DFT results

* 2H-gallium antimonide: DFT-LDA minimum optical phonon frequency ω_min at the Γ point (imaginary modes negative) 37.32 1/cm